First-principles data

When antiparallel (AP) bilayer CdBr2 at 50% of the sliding displacement from AbC/AcB to AbC/BaC (registry given bottom first, anions in caps) is calculated with rev-vdW-DF2 (remark: not checked against measurements; sensitive to the choice of valence shells), the energy relative to AbC AcB stacking is 13.50 meV per unit cell and the interlayer spacing between the facing atomic planes is 3.265 Å.
When an antiparallel bilayer of CdCl2 on HfSe2 in AbC CbA stacking (sites lettered from the bottom, anions in capitals, strained to a common lattice) is calculated with optB86b-vdW (remark: not checked against measurements; sensitive to the choice of valence shells), the energy relative to AbC AcB stacking is 65.73 meV per unit cell and the interlayer spacing between the facing atomic planes is 3.631 Å.
We ran LDA on an antiparallel bilayer of MgBr2 in AbC CbA stacking (sites lettered from the bottom, anions in capitals) (remark: not checked against measurements) and found that its energy relative to AbC AcB stacking is 41.39 meV per unit cell and its interlayer spacing between the facing atomic planes is 3.756 Å.
We ran r²SCAN+rVV10 on an antiparallel bilayer of MgBr2 on SnSe2 with its upper layer shifted 5/12 of the cell's long diagonal from AbC CbA stacking (sites lettered from the bottom, anions in capitals, strained to a common lattice, AbC AcB is at 1/3) (remark: not checked against measurements) and found that its energy relative to AbC AcB stacking is 6.95 meV per unit cell, its interlayer spacing between the facing atomic planes is 3.347 Å and its electrostatic potential step (vacuum above minus below) is 108.3 mV.
When a bilayer of ZrSSe (S-Zr-Se from the bottom) on PtSe2 with its upper layer shifted 1/6 of the cell's long diagonal from AbC CbA stacking (sites lettered from the bottom, anions in capitals, strained to a common lattice, AbC AcB is at 1/3) is calculated with r²SCAN+rVV10 (remark: not checked against measurements), the energy relative to AbC AcB stacking is 36.38 meV per unit cell, the interlayer spacing between the facing atomic planes is 3.413 Å and the electrostatic potential step (vacuum above minus below) is -132.2 mV.
When the AbC CbA-stacked PtSSe/PtSe2 heterobilayer with PtSSe on top, ordered Se-Pt-S from the bottom (registry given bottom first, anions in caps, strained to a shared lattice constant a) is calculated with LDA (remark: not checked against measurements), the energy relative to AbC AcB stacking is 124.56 meV per unit cell, the interlayer spacing between the facing atomic planes is 3.738 Å and the electrostatic potential step (vacuum above minus below) is -670.8 mV.
When a HfSe2 monolayer capped by ZrSSe (S-Zr-Se from the bottom), with the cap layer shifted 7/12 of the long in-plane cell diagonal from AbC CbA stacking (site labels read bottom to top with capitals for anions, layers strained to one common lattice, AbC AcB stacking at 1/3) is calculated with r²SCAN+rVV10 (remark: not checked against measurements), the energy relative to AbC AcB stacking is 4.68 meV per unit cell, the interlayer spacing between the facing atomic planes is 3.177 Å and the electrostatic potential step (vacuum above minus below) is -110.3 mV.
We ran optB86b-vdW on a bilayer of BiTeBr (Br-Bi-Te from the bottom) on BiTeBr (Te-Bi-Br from the bottom) midway between AbC AcB and AbC BaC stacking (registry given bottom first, anions in caps) (remark: not checked against measurements; sensitive to the choice of valence shells) and found that its energy relative to AbC AcB stacking is 19.46 meV per unit cell and its interlayer spacing between the facing atomic planes is 3.105 Å.
We ran HSE06-D3(BJ) on r²SCAN+rVV10 geometries on an antiparallel bilayer of CdI2-type ZnBr2 on ZrS2 in AbC CbA stacking (sites lettered from the bottom, anions in capitals, strained to a common lattice) (remark: not checked against measurements; sensitive to the layer spacing, which this method didn't relax) and found that its energy relative to AbC AcB stacking is 86.40 meV per unit cell.
When a bilayer of PtSSe (S-Pt-Se from the bottom) on PtS2 with its upper layer shifted 5/12 of the cell's long diagonal from AbC CbA stacking (sites lettered from the bottom, anions in capitals, strained to a common lattice, AbC AcB is at 1/3) is calculated with r²SCAN+rVV10 (remark: not checked against measurements), the energy relative to AbC AcB stacking is 14.35 meV per unit cell, the interlayer spacing between the facing atomic planes is 2.944 Å and the electrostatic potential step (vacuum above minus below) is 772.5 mV.
We ran HSE06-D3(BJ) on r²SCAN+rVV10 geometries on an antiparallel bilayer of CdI2-type CaBr2 midway between AbC AcB and AbC BaC stacking (registry given bottom first, anions in caps) (remark: not checked against measurements; sensitive to the layer spacing, which this method didn't relax) and found that its energy relative to AbC AcB stacking is 21.67 meV per unit cell.
We ran RPA@PBEsol on r²SCAN+rVV10 geometries on a bilayer of BiTeI (I-Bi-Te from the bottom) on BiTeI (Te-Bi-I from the bottom) midway between AbC AcB and AbC BaC stacking (sites lettered from the bottom, anions in capitals) (remark: not checked against measurements; sensitive to the layer spacing, which this method didn't relax) and found that its energy relative to AbC AcB stacking is 15.74 meV per unit cell.
When the AbC CbA-stacked SnSSe/SnSe2 heterobilayer with SnSSe on top, ordered Se-Sn-S from the bottom (registry given bottom first, anions in caps, strained to a shared lattice constant a) is calculated with optB86b-vdW (remark: not checked against measurements; sensitive to the choice of valence shells), the energy relative to AbC AcB stacking is 102.42 meV per unit cell and the interlayer spacing between the facing atomic planes is 3.799 Å.
We ran optB86b-vdW on antiparallel-stacked bilayer GeI2 (AbC CbA) (registry given bottom first, anions in caps) (remark: not checked against measurements; sensitive to the choice of valence shells) and found that its energy relative to AbC AcB stacking is 78.73 meV per unit cell and its interlayer spacing between the facing atomic planes is 4.050 Å.